Computed values

Calculations on hexagonal Rh$_6$CaAs$_4$ in P$\bar{6}$m2, hexagonal with r²SCAN yield an interband ε2 (3 eV) of 14 and an interband ε2 (5 eV) of 8.2.
Calculations on monoclinic Mn$_3$HfP$_2$ in C2/m, monoclinic with r²SCAN yield a states at the Fermi level of 0.43 per eV per atom.